Computed values

SSe₃W₂, 2D form, +2.4% biaxial strain in its plane; DFT-PBE (remark: doubtful); ionization energy: 5.12 eV
CaSnO2, sheet, +1.6% biaxial strain in its plane; DFT-PBE; ionization energy: 3.86 eV